Calculated properties

DFT-r2SCAN gives the (110) surface of Ba8Pt3Pd2 (C2/m) (7.6 Å film) a surface energy of 0.45 J/m2.
PBEsol+D3(BJ) gives the CsSnBi (10-10) surface (P63mc, hexagonal) (film 4.0 angstroms in thickness) an electron affinity of 3.62 eV.
PET-OMat-S (machine-learned potential) predicts that Ba2NiF6 (P-3m1) has a volume of 15.0 Å³/atom.
DFT-r2SCAN predicts that a substitutional In impurity at the Si site (site 1 of 2) in GeSi2N4 (P21/m, monoclinic) (site fraction 1/8) has a lattice constant a of 7.835 Å, a lattice constant b of 3.016 Å, a lattice constant c of 7.813 Å, a mean distance from the doped site to its 4 nearest neighbours of 2.030 Å and a change in volume per atom of 4.823 %.